Simulation summary

r²SCAN, of the electrons alone, at long wavelengths gives LiSrLaSe3 (space group Imm2) a birefringence Δn of 0.088 and an optical index n of 2.334.
HSE predicts that LiSbSe2 (space group Fd-3m) has a calculated minimum vertical gap between the valence and conduction bands of 1.77 eV.
r²SCAN, of the electrons alone, at long wavelengths gives Na2SiS3 (space group Cmc21) an optical index n of 1.876 and a birefringence Δn of 0.077.
r²SCAN gives NaHgPO4 (space group Cmcm) an ε∞ of 3.36, a min. optical phonon freq. (Γ point) of 40 cm⁻¹, a highest zone-centre phonon wavenumber with the longitudinal-optical (LO) correction of 1120 cm⁻¹, a lowest IR-active phonon frequency of 80 cm⁻¹ and a birefringence in the static limit of 0.56.
r²SCAN gives antiperovskite Ca3SnN a ΔHf of -0.95 eV/atom.
r²SCAN gives anhydrite II (CaSO4) a calculated band gap of 6.92 eV.
the Bethe-Salpeter equation (on r²SCAN's bands) predicts that o-LiBH4 (gap: G0W0) has an Eb^BSE (lowest singlet exciton) of 1.812 eV, a first bright exciton energy above S1 of 60 meV, an offset above S1 of the lowest singlet exciton that is not optically dark of 60 meV, a total oscillator strength of the first bright excitonic transition of 6.85 per nm³, an oscillator strength f of the lowest-energy bright exciton, maximized over light polarization of 20.6 per nm³ and an E(S1) − E(T1) of 471.5 meV.
anisotropic Eliashberg theory in r²SCAN predicts that Mg2IrH6 (space group Fm-3m) has a superconducting transition temperature from anisotropic Eliashberg theory with the r2SCAN functional of 110.9 K.